DFT results

reaction C₃F₆(g) + e⁻ → C₂F₃⁻(g) + CF₃⁺(g) + e⁻, parent molecule: hexafluoropropene
functional: PBE0-D3(BJ)//ωB97X-D3(BJ)
remark: not checked against measurements
thermochemical threshold at 0 K: 11.47 eV